Simulation summary

Crystal	Symmetry	System	Theory	Computed band gap [eV]	observed
In2 Pb1 Te4	-	atomically thin sheet, with the lattice vectors of PbBi$_{2}$Te$_{4}$	HSE06	0.4	-
Cd1 I2	R$\bar{3}$m, #166	-	rev-vdW-DF2	2.0	Cd1 I2 (phase not stated): band gap = 3.1 eV (bulk)
Hf2 O8 Si1 Zr1	I$\bar{4}$m2, #119	-	GW (G₀W₀@PBE)	5.9	-
marcasite RuP$_{2}$	-	under uniaxial strain of +3% in the [100] direction	GW (G₀W₀@PBE)	0.8	unstrained RuP2 (Pnnm): optical gap = 0.8 eV (300 K, direct)
ordered Mg$_{0.5}$Zn$_{0.5}$O	P3m1, #156	-	GW (G₀W₀@PBE)	3.6	Mg0.5Zn0.5O (alloy): band gap = 4.5 eV (film, metastable solid solution)
La1 O6 Pb2 Ta1	C2/m, #12	-	HSE06@PBE	2.9	-
Hf1 Pd1 Se4	P2/m, #10	-	r2SCAN+rVV10	0.0	-
Ga5 In5 La2 Ni1	I$\bar{4}$m2, #119	(001) in-plane biaxial strain of +0.8%	PBE	0.0	-